Calculations on a C atom (in C9H24N3Zr; bonded to 3 H and N; C-N 1.44 Å; one of 2 alike) of reacted Zr(NEtMe)4 (split into C9H24N3Zr (on O and Si) and C3H8N (on Si)) on dried amorphous SiO2, with strained, exposed Si and 1.4 free OH per nm² (coverage 0.69 per nm²) with PBEsol ΔSCF on r2SCAN+rVV10 geometries (remark: its lab check passed, but had no case like this; one small patch, and a learned potential made the glass; the surface is metastable, as it has a lower form; other products may be lower) yield a core-level C 1s binding energy (from the vacuum level of the adsorbate-free surface, calibrated to one measured line) of 290.85 eV.